LDA predicts that AlBi2O6Ti [No. 148] ((0001) in-plane biaxial strain of -1.2%) has a DOS within ~0.2 eV of E_F of 0.332 states/eV per atom.